First-principles data

Crystal & Symmetry & Functional & V/N [Å³/atom] \\
\hline
ordered CdSe0.5Te0.5 & P3m1, no. 156 & MACE-MPA-0 (machine-learned potential) & 33.5 \\
Hf4CN2 & I-4m2, no. 119 & PET-OMAD-S (machine-learned potential) & 13.3 \\
Eu2HgCd & I4/mmm & MACE-MPA-0 (machine-learned potential) & 30.6 \\
K4ZnAsP & R3m & PET-OMat-S (machine-learned potential) & 36.2 \\